First-principles data

* intermetallic BaIn<sub>2</sub> (Fd-3m): HISS density of states within about 0.2 eV of the Fermi level 0.460 states/eV per atom